Within harmonic transition-state theory on optB88-vdW//rev-vdW-DF2, the reaction CHCHC* → CHC* + CH* on Si-terminated IrSi(011) (axes b < a < c) (remark: the same calculation in rev-vdW-DF2 missed its lab check on barriers; the barrier may be far too high, as the path may not begin at the reactant's lowest pose) is found to have a lg(k_fwd/s⁻¹) at 200 °C of -6.1, a lg(k_fwd/s⁻¹) at 300 °C of -2.7, a lg(k_fwd/s⁻¹) at 400 °C of -0.4 and a log10 of the site-normalized backward rate constant in s⁻¹ at unit coverages, 300 °C of 9.2.
A vacancy of O next to a vacancy of O in bixbyite In2O3 in Ia-3 (in its lowest form at each charge) was studied in r2SCAN meta-GGA (remark: not checked against measurements), where its lowest of the three principal elastic dipole components, charge +2, Fermi level pinned to the VBM (positive = lattice dilation) equals 0.8 eV, its elastic dipole P_mid (intermediate eigenvalue, positive for outward expansion of the crystal), charge +2, EF = VBM equals 2.2 eV and its highest principal component of the elastic dipole tensor, P_max (charge state +2, Fermi level at the valence band maximum, positive for expansion of the host) equals 6.1 eV.
Within r2SCAN+rVV10, a surface Al atom (bonded to 9 Al, and to Ga of the adsorbate; 0.1 Å above the adsorbate-free surface's top heavy atom; one of 2 alike) beside reacted GaMe3 (split into C2H6Ga (on Al) and CH3 (on Al)) on bare Al(111) surface (coverage 0.91 per nm²) (remark: other products may be lower) is found to have a lower end of the Al–Al bond-length range of 2.78 Å, a longest Al–Al bond length of 2.91 Å and a length of the Al-Ga bond to the adsorbed species of 2.66 Å.
the reaction Ru(C6H6)(tmm)(g) + 10 HCOOH(g) → Ru(s) + 20 CO(g) + 16 H2(g) (tmm: trimethylenemethane) was studied in optB88-vdW//rev-vdW-DF2 (remark: this method missed its lab check, putting depositions too far uphill), where its ΔE_elec of reaction equals 21.37 eV, its reaction free energy at 200 °C with each gas at 1 bar equals 0.59 eV, its reaction free energy at 300 °C with each gas at 1 bar equals -2.87 eV and its reaction free energy at 400 °C with each gas at 1 bar equals -6.36 eV.
hexagonal YAgSi in P-62m (r2SCAN structure) was studied in PBEsol + Boltzmann transport with a constant mean free path (remark: not checked against measurements), where its orbital MR (B ⊥ I, Bλ = 100 T nm, three-axis average) equals 2.4 %, its orbital MR (B ⊥ I, Bλ = 1000 T nm, three-axis average) equals 89 %, its longitudinal orbital MR ratio [ρ(B) − ρ(0)]/ρ(0) at Bℓ = 100 T nm, three-axis mean equals 0.62 % and its longitudinal orbital MR ratio [ρ(B) − ρ(0)]/ρ(0) at Bℓ = 1000 T nm, three-axis mean equals 14 %.
Within HSE06-D3//r2SCAN+rVV10, CO adsorbed on bare monoclinic HfO2(-111) (coverage 0.76 per nm², intact) is found to have a binding energy to the surface (negative if bound) of -0.58 eV.
the Si vacancy on Si-terminated A15 Mo3Si(111) (ideal cut, lowest-energy termination) was studied in DFT (PBEsol) (remark: the same calculation in r2SCAN missed its lab check on pure metals' adatoms; may not be converged with the cell's size; this ideal face wouldn't be stable in equilibrium), where its migration energy Em equals 2.28 eV and its activation energy for diffusion (formation + migration), stoichiometric crystal at 300 °C equals 3.55 eV.
Within PBE0-D3(BJ)//ωB97X-D3(BJ), the electron-impact fragmentation of P(O)H2 gas into the cation PH2⁺ and the atomic anion O⁻ (remark: not checked against measurements) is found to have a thermochemical threshold Eth(0 K) of 13.22 eV.